Calculated properties

compound  space group  theory  result
Cd5MgSe5Te  Cm  HSE06@PBE  computed VBM–CBM gap 1.42 eV
Ga2InBN4  P3m1  GGA-PBE  V/N 11.3 Å³ per atom